Calculated properties

Task: estimate the DFT (PBEsol) result for GaAlB2N4 (space group R3m) (+1% biaxial strain in the (0001) plane).
Answer: energy relative to the unstrained cell 2.706 meV/atom and mean in-plane stress, positive in tension 5.349 GPa

Task: estimate the SevenNet-0+D3(BJ) (machine-learned potential) result for rhombohedral KNbO3 ((0001)-plane biaxial strain: -2%).
Answer: energy relative to the unstrained cell 8.791 meV/atom and mean in-plane stress, positive in tension -5.415 GPa

Task: estimate the r2SCAN meta-GGA result for Pb2Sn2SSe3 (space group Pmm2) (+1.5% [010] uniaxial strain).
Answer: energy relative to the unstrained cell 2.339 meV/atom and uniaxial stress, positive in tension 1.725 GPa

Q: What does DFT (PBEsol) give for AlNbO4 (space group Cmmm) ((100)-plane biaxial strain: +1%)?
A: The energy relative to the unstrained cell is 3.573 meV/atom and the mean in-plane stress, positive in tension is 5.604 GPa.

Q: What does PET-OMat-S (machine-learned potential) give for Mg4NiRh (space group Cmmm) ((010)-plane biaxial strain: -3%)?
A: The energy relative to the unstrained cell is 12.73 meV/atom and the mean in-plane stress, positive in tension is -4.293 GPa.

Q: What does r2SCAN meta-GGA give for Hf2S (space group P6_3/mmc) (+1.2% [11-20] uniaxial strain)?
A: The energy relative to the unstrained cell is 1.306 meV/atom and the uniaxial stress, positive in tension is 1.928 GPa.

Task: estimate the BLYP+D3(BJ) result for HgO (space group P3_221) ((11-20)-plane biaxial strain: +1.5%).
Answer: energy relative to the unstrained cell 1.512 meV/atom and mean in-plane stress, positive in tension 0.928 GPa

Q: What does r2SCAN meta-GGA give for zincblende ZnSe (space group F-43m) (+1.5% [110] uniaxial strain)?
A: The energy relative to the unstrained cell is 1.277 meV/atom and the uniaxial stress, positive in tension is 1.193 GPa.

Task: estimate the AM05 result for SrLu2S2H4 (space group I4/mmm) (-0.5% [100] uniaxial strain).
Answer: energy relative to the unstrained cell 0.163 meV/atom and uniaxial stress, positive in tension -0.734 GPa

Q: What does DFT (PBEsol) give for Cu2Sc2STe3 (space group C2) ((100)-plane biaxial strain: +1.5%)?
A: The energy relative to the unstrained cell is 2.892 meV/atom and the mean in-plane stress, positive in tension is 1.358 GPa.

Q: What does r²SCAN+D3(BJ) give for 1T-HfS2 (space group P-3m1) (-1.5% uniaxial strain along [11-20])?
A: The energy relative to the unstrained cell is 2.495 meV/atom and the uniaxial stress, positive in tension is -2.313 GPa.

Task: estimate the r2SCAN meta-GGA result for In2Al3As2Sb3 (space group R3m) ((0001)-plane biaxial strain: -1.5%).
Answer: energy relative to the unstrained cell 5.180 meV/atom and mean in-plane stress, positive in tension -1.946 GPa

Q: What does HISS give for chalcopyrite CdSnAs2 (space group I-42d) (+3% [110] uniaxial strain) (remark: doubtful: the k-mesh, or the interpolation on it, may be too coarse)?
A: The energy relative to the unstrained cell is 6.818 meV/atom and the uniaxial stress, positive in tension is 2.448 GPa.

Task: estimate the SevenNet-0 (machine-learned potential) result for hexagonal perovskite BaNiO3 (-3% [0001] uniaxial strain).
Answer: energy relative to the unstrained cell 6.874 meV/atom and uniaxial stress, positive in tension -5.371 GPa

Task: estimate the DFT-LDA result for NaAg3ZrSe4 (space group P-43m) (+1% biaxial strain in the (111) plane).
Answer: energy relative to the unstrained cell 0.536 meV/atom and mean in-plane stress, positive in tension 0.395 GPa

Q: What does DFT-LDA give for α-PbO (uniaxial strain ∥ [100]: +1.6%, transverse dimensions constant)?
A: The energy relative to the unstrained cell is 1.053 meV/atom and the uniaxial stress, positive in tension is 1.315 GPa.

Task: estimate the r2SCAN meta-GGA result for zincblende GaAs (+3% [001] uniaxial strain).
Answer: energy relative to the unstrained cell 5.579 meV/atom and uniaxial stress, positive in tension 2.718 GPa

Task: estimate the DFT (PBEsol) result for InGa6P7 (space group Imm2) ((001)-plane biaxial strain: +0.8%).
Answer: energy relative to the unstrained cell 1.072 meV/atom and mean in-plane stress, positive in tension 1.023 GPa

Task: estimate the WC result for ordered Ge0.5Si0.5C (space group R3m) (shear strain of +2.4% between the [1-100] and [0001] directions).
Answer: energy relative to the unstrained cell 2.277 meV/atom and shear stress 2.571 GPa

Q: What does SevenNet-l3i5 (machine-learned potential) give for Ta2Si3C5 (space group P3m1) (-0.75% uniaxial strain along [0001])?
A: The energy relative to the unstrained cell is 0.642 meV/atom and the uniaxial stress, positive in tension is -2.299 GPa.

Task: estimate the PET-OMat-S (machine-learned potential) result for Ag4TeS7 (space group P1) (+3.6% biaxial strain in the (001) plane, other dimensions held).
Answer: energy relative to the unstrained cell 11.70 meV/atom and mean in-plane stress, positive in tension 2.054 GPa

Q: What does GFN1-xTB (tight binding) give for corundum-type Ga2O3 (+3% [1-100] uniaxial strain)?
A: The energy relative to the unstrained cell is 2.508 meV/atom and the uniaxial stress, positive in tension is 2.212 GPa.

Task: estimate the SevenNet-l3i5 (machine-learned potential) result for CaF2 (space group Fm-3m) (+2% uniaxial strain along [110]).
Answer: energy relative to the unstrained cell 1.423 meV/atom and uniaxial stress, positive in tension 1.626 GPa

Task: estimate the PET-OMat-S+D3(BJ) (machine-learned potential) result for GaAl3BP5 (space group R3m) ((0001)-plane biaxial strain: +1%).
Answer: energy relative to the unstrained cell 2.223 meV/atom and mean in-plane stress, positive in tension 1.917 GPa